## Tl2ZrS3 in P21/m
HSE06 hybrid DFT results
calculated band gap: 1.42 eV

## CuTiSnS4 in Imma
HSE06 hybrid DFT results
calculated band gap: 0.24 eV

## B2 AuZn in Pm-3m
r2SCAN meta-GGA results
calculated band gap: 0.00 eV
measured: band gap = 0 eV (CsCl type, a metal, no gap)

## K2NaGaP2 in Ibam
rev-vdW-DF2 results
calculated band gap: 1.36 eV

## TlAuS2 in P4/mbm
HSE06 hybrid DFT results
calculated band gap: 0.78 eV

## CsAs in P21/c
r2SCAN+rVV10 results
calculated band gap: 0.83 eV

## SrAg2MnV2O8 in C2/c
r2SCAN+U results
calculated band gap: 1.97 eV

## tetragonal YOCl in P4/nmm
HSE06 hybrid DFT results
calculated band gap: 6.44 eV

## Co2SiO4 in I-42d
r2SCAN meta-GGA results
calculated band gap: 1.88 eV

## TlAgSe in P-62m
HSE06 hybrid DFT results
calculated band gap: 0.00 eV

## Ba(OH)Cl·2H2O in P4/nmm
HSE06 hybrid DFT results
calculated band gap: 6.60 eV

## Li2ZnB2O5 in P21
HSE06 hybrid DFT results
calculated band gap: 6.39 eV

## IrAl2 in Fm-3m
GGA-PBE results
calculated band gap: 0.00 eV

## NaNbO3 in R3c
DD-r2SCANH with spin-orbit coupling results
calculated band gap: 5.11 eV
measured: NaNbO3 (Pbcm): band gap = 3.4 eV (approximate typical value)

## Tl2FePdF6 in P4/mmm
r2SCAN+U results
calculated band gap: 0.74 eV

## Cs2TlLuI6 in Fm-3m
HSEsol results
calculated band gap: 3.77 eV

## Tl4BaSe3 in I4/mcm
HSE06+D3 results
calculated band gap: 0.56 eV

## Li7N2Cl in R-3m
r2SCANh results
calculated band gap: 2.55 eV

## Cr2V3Se6 in P-31m
HSE06 hybrid DFT results
calculated band gap: 0.54 eV

## NiCoO3 in R3
HSE06 hybrid DFT results
calculated band gap: 1.25 eV

## K2TlAc3Se6 in C2/m
DD-r2SCANH with spin-orbit coupling results
calculated band gap: 3.49 eV

## NaLa2TaO6 in P21/c
HSE06 hybrid DFT results
calculated band gap: 5.71 eV

## LiMnAs in P4222
r2SCAN meta-GGA results
calculated band gap: 1.14 eV

## Na2Pb2Se3 in C2/c
HSE06 hybrid DFT results
calculated band gap: 1.79 eV